{"formula": "the reaction Al(N(CH3)2)(CH3)* → Al(CH3)* + N(CH3)2* on Al-terminated γ-TiAl(110)", "xc": "RPBE//rev-vdW-DF2", "remark": "this method puts whole depositions too far uphill", "reaction energy with each species adsorbed separately [eV]": 0.19}
{"formula": "Si (silicon)", "case": "substitutional Nb dopant, q = +1, Nb relaxed off-site, no electron–phonon scattering, defect density 1e20 cm⁻³", "xc": "HSE06 (partly with r2SCAN force constants) + T-matrix and Boltzmann transport", "remark": "the same calculation in r2SCAN missed its lab check on dopants that give free carriers; from a small supercell, whose images affect the defect strongly", "average phonon-defect scattering rate at 1 THz due to force-constant changes only [ns⁻¹]": 0.18, "average phonon-defect scattering rate at 1.5 THz due to force-constant changes only [ns⁻¹]": 1.0, "average phonon-defect scattering rate at 2 THz due to force-constant changes only [ns⁻¹]": 3.7, "average phonon-defect scattering rate at 3 THz due to force-constant changes only [ns⁻¹]": 43, "average phonon-defect scattering rate at 4 THz due to force-constant changes only [ns⁻¹]": 130, "average phonon-defect scattering rate at 6 THz due to force-constant changes only [ns⁻¹]": 120}
{"formula": "SiO2-on-germanium system with (001) substrate orientation", "case": "O atom (bonded to 2 Si at 1.62 Å with an angle of 127°; 5.0 Å into the amorphous SiO2 from the interface) in a stack", "xc": "PBEsol ΔSCF on HSE06 geometries", "remark": "atoms' shifts narrowly missed their lab check; one small model of the interface", "O 1s core-electron binding energy shift (ΔCEBE), with the a-SiO2 interior average set to zero [eV]": -0.05, "initial-state contribution to the O 1s core-level shift relative to the mean line inside the amorphous SiO2 [eV]": 0.00, "final-state (relaxation) component of the O 1s chemical shift referenced to the mean peak position inside the amorphous SiO2 [eV]": -0.05}
{"formula": "alpha-quartz SiO2", "sg": "P3221", "case": "Cr on Si's site, charge -1, spin 3/2, about C2 symmetry, nucleus: Si with 4 O at 1.57 to 1.63 Å, 3.2 Å from the atom with the most spin, mean of 2 alike", "xc": "PBEsol on HSE06 geometries", "remark": "the isotropic part lacks core polarization", "isotropic hyperfine interaction with the ²⁹Si nucleus [MHz]": -11.2, "b(²⁹Si) (A∥ = a + 2b) [MHz]": -0.71}
{"formula": "clean Ru(0001)", "case": "one impact of a neutral 15 eV Ar atom, normally incident on a substrate at 0 K, aimed 0.1 Å off the outermost ruthenium atom, along a line 0.10 Å from top-layer ruthenium and 1.48 Å from ruthenium 2.0 Å beneath the top, when the projectile experiences its largest force", "xc": "RPBE on r2SCAN geometries", "remark": "not checked against measurements; one trajectory, not a mean", "E_pot − E_pot(slab at rest, projectile at ∞) [eV]": 12.18}
{"formula": "an isolated pair of neutral H and Zn atoms", "case": "lowest electronic state found, relative to the separate atoms", "xc": "scalar-relativistic Hartree-Fock", "remark": "not checked against measurements", "interaction energy at a separation of 1.2 Å [eV]": 0.862, "interaction energy at a separation of 1.3 Å [eV]": 0.002, "interaction energy at a separation of 1.4 Å [eV]": -0.488}
{"formula": "Y-doped layered hexagonal Al0.83Sc0.17N (16.7% of cation sites, layers held flat)", "case": "cell and ions relaxed to zero stress, single Al32Sc8Y8N48 SQS cell", "xc": "r²SCAN", "remark": "not checked against measurements", "E − Ewz [meV per formula unit]": 158.5}
{"formula": "gaseous CH2FCF3⁻", "case": "doublet, much stretched, anion of: 1,1,1,2-tetrafluoroethane", "xc": "ωB97X-D3(BJ)", "remark": "the ion is at best metastable", "minimum Hirshfeld charge on a single F atom [e]": -0.60, "max. Hirshfeld charge on one F atom [e]": -0.11, "lowest Hirshfeld atomic spin density among the F atoms": 0.01, "maximum Hirshfeld spin population ρs(F)": 0.22}
{"formula": "SiO2 on Si(001) (model 2)", "case": "Si dangling bond (backed by three Si, a centre of the Pb family) near the interface, 1.2 Å into the Si from interface 2, total charge 0, reaction: Si• + H2 → Si-H + H", "xc": "LC-ωPBE + transition-state theory with a kT/h prefactor", "remark": "one path at one site in one model; the released atom ends up bonded, not free; the same calculation in HSE06 missed its lab check", "log10 kf (kf in s⁻¹, ZPE-corrected) at 125 °C": 4.2, "log10 kf (kf in s⁻¹, ZPE-corrected) at 400 °C": 8.0, "log10 of the ZPE-corrected reverse rate constant in s⁻¹ at 125 °C": 3.1, "log10 of the ZPE-corrected reverse rate constant in s⁻¹ at 400 °C": 7.4}
{"formula": "gas-phase reaction GaH2(OtBu) → GaH(OtBu) + H", "xc": "a collision-limit estimate on CCSD(T)//PBE0-D3(BJ)", "remark": "not checked against measurements", "upper-limit estimate of log10(k∞ / s⁻¹) at T = 200 °C": -20.2, "upper-limit estimate of log10(k∞ / s⁻¹) at T = 300 °C": -13.7, "upper-limit estimate of log10(k∞ / s⁻¹) at T = 400 °C": -9.2}
{"formula": "3C-silicon carbide", "case": "Cr substitutional on C, charge state +1, 3 unpaired electrons, off-site Cr resembling a vacancy-interstitial pair, free-carrier scattering neglected, defect concentration 1 × 10²⁰ cm⁻³", "xc": "PBEsol (partly with r2SCAN force constants) + T-matrix and Boltzmann transport", "remark": "the same calculation in r2SCAN missed its lab check on dopants that give free carriers; the defect's scattering is probably a little low; leaves out scattering by the defect's spin or reorientation; may not be converged in the phonon mesh", "lattice thermal conductivity at 300 K with defect scattering from force-constant changes only [W m-1 K-1]": 155}
{"formula": "a free-standing (101) film of 6 cation layers cut from tetragonal (P42/nmc) HfO2", "case": "indexed on a 3.6 × 3.6 × 5.2 Å cell, 1×2 cell, bare, doped with 2 Y for Hf and 1 O vacancy per 89 Å² cell, dopants in the outermost cation layer", "xc": "r2SCAN on r2SCAN+rVV10 geometries", "remark": "the same calculation in r2SCAN+rVV10 missed its lab check; the doped film is only metastable; the doped film is only metastable with the dopants in the middle", "segregation energy relative to the middle of the film (negative = favorable) [eV per Y]": -0.846}
{"formula": "freestanding ZrO2 membrane with (110) faces and 16 cation layers, derived from the polar oIII polymorph (Pca2_1)", "case": "c as the polar axis, unpassivated", "xc": "r2SCAN+rVV10", "remark": "this method missed its lab check", "percent change in the distance between cation planes 1 and 2 with respect to the bulk (counting inward from each surface and averaging the two) [%]": -17.0, "percent change in the distance between cation planes 2 and 3 with respect to the bulk (counting inward from each surface and averaging the two) [%]": 7.6, "percent change in the distance between cation planes 3 and 4 with respect to the bulk (counting inward from each surface and averaging the two) [%]": -4.7, "percent change in the distance between cation planes 4 and 5 with respect to the bulk (counting inward from each surface and averaging the two) [%]": 1.7, "percent change in the distance between cation planes 5 and 6 with respect to the bulk (counting inward from each surface and averaging the two) [%]": -1.1, "percent change in the distance between cation planes 6 and 7 with respect to the bulk (counting inward from each surface and averaging the two) [%]": 0.3}
{"formula": "Ni4 Si1 Y1", "sg": "Cmmm", "case": "relaxed using the r2SCAN functional, c the shortest axis and b the longest", "xc": "GGA-PBEsol", "average carrier speed at the Fermi level [×10⁵ m/s]": 4.27}
{"formula": "gas-phase dissociation AlMe2(NiPr2)⁺ → AlMe(NiPr2)⁺ + CH3", "xc": "ωB97M-V//ωB97X-D3(BJ)", "remark": "not checked against measurements", "D(0 K) [eV]": 1.80}
{"formula": "gaseous VCl3(NiPr2)", "xc": "PBE0-D3(BJ)", "μ [D]": 5.20, "HOMO level [eV]": -7.23, "theoretical HOMO–LUMO gap [eV]": 3.80, "zero-point vibrational energy [kJ mol⁻¹]": 524.3, "entropy at 298 K and standard pressure [J/(mol K)]": 528, "calculated harmonic wavenumber of the strongest IR absorption band [cm^-1]": 469}
{"formula": "BH2N(CH3)2 on the (110) surface of tungsten", "xc": "detailed balance with unit sticking on r2SCAN+rVV10//rev-vdW-DF2", "remark": "the same calculation in rev-vdW-DF2 missed its lab check on binding energies", "log10 of the rate constant for desorption in s⁻¹ at 200 °C": -14.9, "log10 of the rate constant for desorption in s⁻¹ at 300 °C": -9.1, "log10 of the rate constant for desorption in s⁻¹ at 400 °C": -5.1}
{"formula": "gaseous ZnMe(Me-amd)", "case": "name: (N,N'-dimethylacetamidinato)(methyl)zinc", "xc": "binary-encounter-Bethe (BEB) theory on Hartree-Fock orbitals with an ωB97M-V threshold", "remark": "not checked against measurements", "Maxwellian electron-impact ionization rate coefficient at Te = 2 eV [m³/s]": 7.4e-16, "Maxwellian electron-impact ionization rate coefficient at Te = 3 eV [m³/s]": 4.6e-15, "Maxwellian electron-impact ionization rate coefficient at Te = 5 eV [m³/s]": 2.7e-14, "Maxwellian electron-impact ionization rate coefficient at Te = 10 eV [m³/s]": 1.3e-13}
{"formula": "aqueous conversion of [Co(HO2)2(H2O)3] (trigonal bipyramidal, quartet, ligand bound by 2 O, protonated at O ×2) to [Co(HO2)2(H2O)2] (tetrahedral, quartet, ligand bound by 2 O, protonated at O ×2)", "case": "balanced by liquid water; ligand, in any protonation state: peroxide", "xc": "ωB97M-V/SMD//B3LYP-D4 with no outer waters", "remark": "not checked against measurements", "standard free energy change ΔG° at 25 °C [kJ mol⁻¹]": 9.3}
{"formula": "V_O with added H near the a-SiO2/a-InGaZnO4 interface (model 2)", "case": "a-InGaZnO4 side of interface 2, d = 3.4 Å", "xc": "r²SCAN", "remark": "one site in one model; a metastable level in HSE06; the glass itself may hold the carrier; the passivant doesn't stay bonded at the defect; includes a wider rearrangement of the stack; the same calculation in HSE06 missed its lab check", "thermodynamic transition level ε(+2/+1) relative to the valence band maximum of amorphous InGaZnO4 [eV]": 0.98}
{"formula": "bare molybdenum(110) versus amorphous SiO2, OH coverage 4.1 nm⁻²", "case": "initial uptake of MoCl5 after the inhibitor imidazole (100 Pa; a layer with a one-molecule gap in each cell wherever it stays), precursor partial pressure 10 Pa", "xc": "transition-state theory on r2SCAN+rVV10 (no better than guessing on published processes)", "remark": "this method missed its lab check on sticking probabilities; first steps on ideal surfaces, not a film's selectivity; one patch of a glass that a learned potential made; the slab has a lower form; this approach missed its lab check on selectivity; uptake on Mo(110) may be too high; uptake on SiO2 may be too low", "log10 of the uptake rate ratio of Mo(110) to SiO2 at 250 °C": 1.0, "log10 of the uptake rate ratio of Mo(110) to SiO2 at 400 °C": 1.8, "log10 of the uptake rate ratio of Mo(110) to SiO2 at 550 °C": 2.2}
{"formula": "amorphous 1:1:4 indium-gallium-zinc oxide", "case": "Zn atom (bonded to 5 O; 3.71 Å from the defect) at an O vacancy holding one H (charge -1; as H on metal; the missing O was bonded to 2 Ga and 1 Zn; nearest metals Ga at 1.8 Å, Zn at 1.9 Å, Ga at 2.7 Å, Ga at 3.1 Å and Ga at 3.4 Å)", "xc": "LAK on r2SCAN geometries", "remark": "such values missed their lab check; a learned potential made the glass; it may ionize in a larger cell; metals trap two of the electrons, and in HSE06 such forms are almost never as stable as charge +1; the sign means little, as η is near 1", "C_Q(⁶⁷Zn) [MHz]": -28.6}
{"formula": "Mo5Si3 (pentamolybdenum trisilicide)", "sg": "I4/mcm", "case": "exactly stoichiometric", "xc": "PBEsol + transition-state theory with r2SCAN vibrations", "remark": "the same calculation in r2SCAN missed its lab check on diffusion in compounds; a lower path may exist", "in-plane (basal) diffusion activation energy Q of Mo at 300 °C (net atomic transport, not tracer) [eV]": 5.67, "log10 of the mass-transport (not tracer) diffusion coefficient of Mo in cm²/s at 100 °C in the basal plane": -75.9, "log10 of the mass-transport (not tracer) diffusion coefficient of Mo in cm²/s at 300 °C in the basal plane": -49.3, "log10 of the mass-transport (not tracer) diffusion coefficient of Mo in cm²/s at 400 °C in the basal plane": -41.9}
{"formula": "gas-phase reaction Al(Me-amd)(CH3)2 → Al(CH3)3 + CH3NCNCH3", "case": "Me-amd: N,N'-dimethylacetamidinate", "xc": "transition-state theory on r2SCAN-D4//PBE0-D3(BJ) with Lindemann falloff", "remark": "the same calculation in ωB97M-V missed its lab check on main-group rates; the saddle lies below the separated products; a bond opens before this saddle, over an unknown barrier", "log10 of the upper-bound rate coefficient in s⁻¹ (300 °C, 100 Pa N2 buffer gas)": -7.4}